DFT-r2SCAN predicts that monoclinic NbSn2Te4 [C2/m] has an average Sn-site bond length (9 nearest neighbors) of 3.415 Å.